First-principles data

r2SCAN+rVV10 predicts that monoclinic sodium silver bromide Na2Ag3Br8 (space group C2/m, monoclinic) has a mean Bader basin volume (Na) of 10.2 Å³, a mean Bader basin volume (Ag) of 18.3 Å³ and a mean Bader basin volume (Br) of 36.6 Å³.
DFT-r2SCAN gives orthorhombic Nb2Zn3Al3 intermetallic (space group Pmmm, orthorhombic) an interband ε2 (0.5 eV) of 16, an interband ε2 (0.75 eV) of 16, an interband ε2 (1 eV) of 14, an interband ε2 (1.25 eV) of 13, an interband ε2 (1.5 eV) of 13 and an interband ε2 (2 eV) of 17.
DFT-r2SCAN predicts that monoclinic RhZn13 intermetallic (space group C2/m, monoclinic) has a colour CIELAB (L*) of 86, a colour CIELAB (a*) of 0.00, a colour CIELAB (b*) of -1 and a colour CIELAB (C*) of 1.
DFT-r2SCAN gives tetragonal ScRh5Al4 intermetallic (space group P4/mmm, tetragonal) an interband ε2 (0.5 eV) of 41, an interband ε2 (0.75 eV) of 35, an interband ε2 (1 eV) of 30, an interband ε2 (1.25 eV) of 25, an interband ε2 (1.5 eV) of 19 and an interband ε2 (2 eV) of 15.
DFT-r2SCAN predicts that monoclinic sodium magnesium plutonium sulfide Na2MgPuS4 (space group P2/m, monoclinic) has an energy above hull of 20 meV/atom, a cohesive energy of 4.04 eV/atom, a density of 4.27 g/cm³ and a formation energy with spin-orbit coupling of -1.678 eV/atom.
DFT-HSE06 gives monoclinic sodium strontium neptunium oxide Na2SrNpO4 (space group P2/m, monoclinic) a theoretical least direct gap of 3.17 eV.
DFT-r2SCAN gives orthorhombic sodium platinum rhodium oxide NaPtRhO4 (space group Imma, orthorhombic) an electron density of states mass of 3.4 m_e, an effective density of conduction states at 300 K of 1.6e+20 per cm³, a distance to the next conduction band of 0.00 eV, a hole mass of 7.4 m_e, a hole density of states mass of 17 m_e and an effective density of valence states at 300 K of 1.7e+21 per cm³.
DFT-r2SCAN predicts that rhombohedral La2PdAl intermetallic (space group R3m, rhombohedral) has a theoretical band gap of 0.00 eV.